With DFT-r2SCAN, we obtain for tetragonal ZnMn4Fe3N8 (zinc manganese iron nitride) (P-4m2) a magnetization M of 0.00 μB/atom.
Calculations on orthorhombic Cs2MgTe2 (cesium magnesium telluride) (Cmc2_1) with r²SCAN+rVV10 yield a magnetization M of 0.00 μB/atom.
With r²SCAN+rVV10, we obtain for tetragonal PbSiF6 (P4_2/mcm) a magnetization M of 0.00 μB/atom.
Calculations on V4Mo (R-3m) with DFT-r2SCAN (remark: the magnetic order is undecided) yield a magnetization M of 0.00 μB/atom.
Calculations on Ni2In2O7 (Fd-3m) with r²SCAN+U yield a magnetization M of 0.00 μB/atom.
With r²SCAN+rVV10, we obtain for monoclinic HgPtO2 (mercury platinum oxide) (C2/m) a magnetization M of 0.00 μB/atom.
With DFT-r2SCAN, we obtain for tetragonal NaY3Se4 (sodium yttrium selenide) (I4/mmm) a magnetization M of 0.00 μB/atom.
With DFT-HSE06, we obtain for orthorhombic Li10Au3Zn4GaAl2As10 (C222) a magnetization M of 0.00 μB/atom.
Calculations on Bi3IrO7 (Cmcm) with DFT-r2SCAN (remark: the magnetic order is undecided) yield a magnetization M of 0.07 μB/atom.
Calculations on tetragonal NaMoSbO4F2 (P-42_1m) with r²SCAN+rVV10 yield a magnetization M of 0.00 μB/atom.
With DFT-r2SCAN, we obtain for rhombohedral LiPaO3 (lithium protactinium oxide) (R3c) a magnetization M of 0.00 μB/atom.
With DFT-r2SCAN, we obtain for TaWC2 (P63/mmc) a magnetization M of 0.00 μB/atom.